Simulation summary

With ωB97M-V//r2SCAN+rVV10, we obtain for bis(ethylbenzene)molybdenum adsorbed on alpha-cristobalite SiO2(101) with 4.9 surface Si-H sites/nm² (cell footprint 1.63 nm²) (remark: not checked against measurements) an E_ads of the molecule (negative = bound) of -0.71 eV.
With transition-state theory on ωB97M-V//r2SCAN+rVV10, we obtain for the reaction Ru(C5H5)(CO)2* + H2 → RuH(CO)2* + CpH on β-Si3N4(0001) with 6.0 OH and 6.0 NH per nm², carrying the product of O-H* + RuCpEt(CO)2 → O-Ru(C5H5)(CO)2* + C2H6 (lateral cell area 1.50 nm², under 10 Pa of gas) (remark: not checked against measurements; a lower path may exist; the slab has a lower form; with estimated vibrations) a log10 of the net turnover frequency in s⁻¹ at 150 °C, neglecting competing reactions of -22.1, a log10 of the net turnover frequency in s⁻¹ at 250 °C, neglecting competing reactions of -17.2, a log10 of the net turnover frequency in s⁻¹ at 350 °C, neglecting competing reactions of -13.8 and a log10 of the net turnover frequency in s⁻¹ at 450 °C, neglecting competing reactions of -11.4.
Calculations on bis(ethylbenzene)molybdenum adsorbed on bare amorphous Al2O3 (1.11 nm² cell, gas at 10 Pa) with transition-state theory on optB88-vdW//r2SCAN+rVV10 (remark: not checked against measurements; crowded by its periodic images; includes a rearrangement of the surface; one patch of a glass that a learned potential made) yield a log10 θeq of the intact molecule at 250 °C, neglecting reactions of 0.0.
With ωB97M-V//r2SCAN+rVV10, we obtain for the reaction O-H* + Hf(NMe2)4 → O-Hf(NMe2)3* + HNMe2 (Hf(NMe2)4 = tetrakis(dimethylamido)hafnium) at a full inhibitor layer of phenylphosphonic acid (bound by PhPO3H2 + OH* → PC6H5O3* + H* + H2O; 3.3 per nm²) on amorphous HfO2 with 6.7 OH/nm² (cell footprint 1.19 nm²) (remark: not checked against measurements; a surface atom is drawn up, over an unknown barrier; one patch of a glass that a learned potential made) a ΔE_rxn (separated reactants → adsorbed products) of 0.53 eV and an energy of the separated products relative to the separated reactants of 0.19 eV.
Calculations on the reaction C8H17S* + H2 → OctSH + H* at a full inhibitor layer of 1-octanethiol (bound by OctSH → C8H17S* + ½ H2; 6.1 per nm²) on clean copper (111) surface (cell footprint 1.48 nm²) with r2SCAN+rVV10 (remark: this method missed its lab check on layers' densities and losses; a higher saddle may lie on the way) yield an ETS − E(separated reactants) of 1.19 eV and a max ΔE‡ from a minimum on the path of 0.83 eV.
With transition-state theory on r2SCAN+rVV10, we obtain for the reaction Hf(NMe2)4 → C8H23HfN4* + H* (by C-H scission; Hf(NMe2)4 = tetrakis(dimethylamido)hafnium) at a full inhibitor layer of butylsilane (bound by SiH3(nBu) → SiC4H11* + ½ H2; 4.7 per nm²), less one molecule per cell, on bare W(110) (1.48 nm² cell, gas at 10 Pa) (remark: not checked against measurements; the reference layer relaxed to a lower form; with estimated vibrations) a log10 of the frequency factor for reaction of the adsorbed molecule in s⁻¹ at 250 °C of 8.5.
With transition-state theory on rev-vdW-DF2//r2SCAN+rVV10, we obtain for the reaction RuO4 → RuO3* + O* at a full inhibitor layer of (dimethylamino)dimethyl(octyl)silane (bound by SiMe2(nOct)(NMe2) → SiC12H28N* + ½ H2; 1.1 per nm²), less one molecule per cell, on TiN (100), bare (lateral cell area 1.78 nm², under 10 Pa of gas) (remark: not checked against measurements; from a constrained structure, not a true saddle; its electronic state is in doubt; no saddle was found; other bonds change too; with estimated vibrations) a log10 of the net turnover frequency in s⁻¹ at 150 °C, neglecting competing reactions of 4.3, a log10 of the net turnover frequency in s⁻¹ at 250 °C, neglecting competing reactions of 4.3 and a log10 of the net turnover frequency in s⁻¹ at 350 °C, neglecting competing reactions of 4.2.
Calculations on the reaction MoCl5 → MoCl4* + Cl* at a full inhibitor layer of aniline (bound by aniline → C6H6N* + ½ H2; 3.9 per nm²), less one molecule per cell, on Mo(110), with half a layer of O in threefold hollows (2×1) (1.82 nm² cell, gas at 10 Pa) with transition-state theory on r2SCAN+rVV10 (remark: not checked against measurements; the adsorbed precursor is ionized, so this holds only at about one per cell; the product can fall back, so it assumes a further step that takes 1 s; with estimated vibrations) yield a log10 of the net turnover frequency in s⁻¹ at 250 °C, neglecting competing reactions of 4.1, a log10 of the net turnover frequency in s⁻¹ at 400 °C, neglecting competing reactions of 1.8 and a log10 of the net turnover frequency in s⁻¹ at 550 °C, neglecting competing reactions of -1.1.
Calculations on bis(acetylacetonato)dicarbonylruthenium adsorbed on a full inhibitor layer of acetylacetone (enol) (bound by Hacac → C5H7O2* + ½ H2; 2.5 per nm²) on clean ruthenium (0001) surface (lateral cell area 1.57 nm², under 10 Pa of gas) with transition-state theory on rev-vdW-DF2//r2SCAN+rVV10 (remark: not checked against measurements; the adsorbed precursor has a lower state, perhaps behind a barrier; the inhibitors move aside, over an unknown barrier; with estimated vibrations) yield a log10 θeq of the intact molecule at 250 °C, neglecting reactions of -9.0.
Calculations on HfCl4 adsorbed on a full inhibitor layer of butylphosphonic acid (bound by BuPO3H2 → PC4H10O3* + ½ H2; 5.2 per nm²) on bare cubic TaN(100), distorted (1.54 nm² cell, gas at 10 Pa) with transition-state theory on r2SCAN+rVV10 (remark: not checked against measurements; includes a change in the slab's buckling; the ideal slab's distortion is peculiar to this cell; with estimated vibrations) yield a log10 θeq of the intact molecule at 250 °C, neglecting reactions of -8.4.
With transition-state theory on r2SCAN+rVV10, we obtain for the reaction O-H* + Ru(tmm)(CO)3 → O-Ru(CO)3(tmm·H)* (Ru(tmm)(CO)3 = tricarbonyl(trimethylenemethane)ruthenium) at a full inhibitor layer of 3-hexyne (bound by hexyne + H* → C6H11*; 2.7 per nm²), less one molecule per cell, on W native oxide, modeled as a-WO3 with 4.1 OH/nm² (lateral cell area 1.46 nm², under 10 Pa of gas) (remark: not checked against measurements; one patch of a glass that a learned potential made; the product can fall back, so it assumes a further step that takes 1 s; with estimated vibrations) a log10 of the net turnover frequency in s⁻¹ at 150 °C, neglecting competing reactions of -13.2, a log10 of the net turnover frequency in s⁻¹ at 250 °C, neglecting competing reactions of -13.3 and a log10 of the net turnover frequency in s⁻¹ at 350 °C, neglecting competing reactions of -13.4.
With transition-state theory on optB88-vdW//r2SCAN+rVV10, we obtain for H2 adsorbed on Cu2O(100) with 5.6 bridging OH per nm² (a model of copper's native oxide), carrying the product of O-H* + MoF6 → O-MoF5* + HF (1.43 nm² cell) (remark: not checked against measurements; the precursor's own reaction is doubtful) a log10 of the molecular desorption rate constant in s⁻¹ at 150 °C of 12.8, a log10 of the molecular desorption rate constant in s⁻¹ at 250 °C of 12.7, a log10 of the molecular desorption rate constant in s⁻¹ at 350 °C of 12.7 and a log10 of the molecular desorption rate constant in s⁻¹ at 450 °C of 12.7.
With transition-state theory on rev-vdW-DF2//r2SCAN+rVV10, we obtain for the reaction O-H* + MoCl5 → O-MoCl4* + HCl at a full inhibitor layer of trimethoxy(propyl)silane (bound by Si(nPr)(OMe)3 + H* → SiC5H13O2* + CH4O; 1.6 per nm²) on amorphous Ta2O5 with 4.7 OH/nm² (lateral cell area 1.27 nm², under 10 Pa of gas) (remark: not checked against measurements; one patch of a glass that a learned potential made; the slab has a lower form; with estimated vibrations) a log10 of the net turnover frequency in s⁻¹ at 250 °C, neglecting competing reactions of -2.7, a log10 of the net turnover frequency in s⁻¹ at 400 °C, neglecting competing reactions of -2.2 and a log10 of the net turnover frequency in s⁻¹ at 550 °C, neglecting competing reactions of -1.9.
Calculations on (benzene)(1,3-cyclohexadiene)ruthenium adsorbed on hydroxylated monoclinic ZrO2 (-111) surface with a bridging OH density of 4.5 nm⁻² (cell footprint 1.33 nm²) with transition-state theory on rev-vdW-DF2//r2SCAN+rVV10 (remark: not checked against measurements) yield an Arrhenius activation energy of molecular desorption at 250 °C of 0.66 eV, a log10 of the molecular desorption rate constant in s⁻¹ at 150 °C of 10.2, a log10 of the molecular desorption rate constant in s⁻¹ at 250 °C of 11.8 and a log10 of the molecular desorption rate constant in s⁻¹ at 350 °C of 12.8.
Calculations on the reaction Ge-H* + MoOCl4 → Ge-(MoOCl4·H)* on Si0.5Ge0.5(100) surface with each dimer's Si bearing OH and its Ge bearing H, on alternate sides of the dimer row (lateral cell area 1.22 nm², under 10 Pa of gas) with transition-state theory on HSE06-D3(BJ)//r2SCAN+rVV10 (remark: r2SCAN+rVV10 missed its lab check on sticking probabilities; an electron probably moves on adsorption; one random arrangement of the alloy; with estimated vibrations) yield a lg(k/s⁻¹) for the reaction starting from the adsorbed state, 250 °C of -1.4.
With rev-vdW-DF2//r2SCAN+rVV10, we obtain for the reaction Ru(cymene)(chd·H)* + H2 → Ru(chd·H)(H2)* + cymene (with the co-reactant's H-H bond parted) on amorphous TiO2 surface with 4.1 OH per nm², after Ru(cymene)(chd) adsorption via H transfer from O-H* to chd, giving O-Ru(cymene)(chd·H)* (cell footprint 1.46 nm²) (remark: not checked against measurements; a lower path may exist; an approximate top, which may be no true saddle; one patch of a glass that a learned potential made) an activation barrier from the adsorbed state of 1.72 eV and an ETS − E(separated reactants) of 1.64 eV.